ωB97M-V/C-PCM//B3LYP-D4 run on aqueous cleavage of the Ge-Si bond of Ge(OH)-Si at a corner of a ten-atom cage cut from silicon and capped with H, as on a (111) face, with Si elsewhere (a cluster model of SiGe) by OH⁻, 3 added explicit waters, c(etchant) = 1 mol/L, along the associative path (remark: this method missed its lab check) finished: Gibbs free energy of association of the separated reactants into the reactant complex at 25 °C = 5.2 kJ/mol, Gibbs energy of activation Δ‡G for TS1 measured from the isolated reactants (formation of the Ge-O bond, 25 °C) = 60.1 kJ/mol, ΔG of the first intermediate (adduct) vs. separated reactants at 25 °C = 52.9 kJ/mol, free energy of intermediate 2, with the bond cleaved and a new group on the centre, relative to the isolated reactants at 25 °C = 60.8 kJ/mol, ΔG‡ for H transfer via TS3 measured from the separated reactants at 25 °C = 92.2 kJ/mol, product-complex free energy at 25 °C, referenced to the free reactants = 11.0 kJ/mol
r2SCAN-D4/SMD//B3LYP-D4 run on Si–O bond-breaking reaction of the OH⁻ anion with the zirconium silicate cluster SiF3-OZr(OH)3 in water, 3 added explicit waters, c(etchant) = 1 mol/L, along the associative path (remark: this method missed its lab check; includes the metal's uptake of water; the metal may hold too few waters; forms with a further bridge, which can be much lower, were left out) finished: Gibbs free energy of association of the separated reactants into the reactant complex at 25 °C = -75.8 kJ/mol, G(TS1) − G(separated reactants) for Si–O bond formation with H transfer at 25 °C = -53.0 kJ/mol, ΔG of the first intermediate (adduct) vs. separated reactants at 25 °C = -92.9 kJ/mol, Gibbs free energy of TS2 (2 H transfers) relative to the separated reactants at 25 °C = -62.3 kJ/mol, relative Gibbs energy of the adduct INT2 (25 °C, separated reactants as zero) = -74.2 kJ/mol, Gibbs free energy of TS3 (Si–O bond formation with H transfer) relative to the separated reactants at 25 °C = -50.9 kJ/mol
ωB97M-V/SMD//B3LYP-D4 run on the aqueous cleavage of the Si-H bond of SiH(GeH3)2-H (a cluster model of SiGe) by NH2O⁻, 3 further explicit waters, etchant at 1 mol/L, associative path (remark: this method missed its lab check) finished: Gibbs free energy of association of the separated reactants into the reactant complex at 25 °C = 25.5 kJ/mol, free energy of the adduct intermediate relative to the isolated reactants at 25 °C = 0.9 kJ/mol, ΔG‡ of TS2 measured from the separated reactants at 25 °C (Si–H scission and 2 H transfers) = 75.0 kJ/mol, product-complex free energy at 25 °C, referenced to the free reactants = -55.4 kJ/mol
ωB97M-V/C-PCM//B3LYP-D4 run on wet-etch step in which aqueous HF2⁻ breaks the Ta-O bond of the Ta2O5 cluster model TaO(OH)2-OTaO(OH)2, 4 added explicit waters, c(etchant) = 1 mol/L, via initial addition of the new group to the metal (remark: this method missed its lab check; includes the metal's uptake of water; the metal may hold too few waters; forms with a further bridge, which can be much lower, were left out) finished: Gibbs free energy of association of the separated reactants into the reactant complex at 25 °C = -153.2 kJ/mol, Gibbs energy of activation Δ‡G for TS1 measured from the isolated reactants (formation of the Ta-F bond, 25 °C) = -106.5 kJ/mol, free energy of intermediate 1 (bond not yet cleaved, new ligand other than water bound to the metal) at 25 °C with respect to the separated reactants = -192.7 kJ/mol, Gibbs energy of the 2nd intermediate with respect to the infinitely separated reactants at 25 °C (bond retained, new group other than water coordinated to the metal) = -218.9 kJ/mol, free energy of the third transition state (2 hydrogen transfers) relative to the isolated reactants at 25 °C = -164.2 kJ/mol, Gibbs energy ΔG at 25 °C of the third intermediate referenced to the separated reactants (uncleaved bond, new ligand other than water at the metal centre) = -201.6 kJ/mol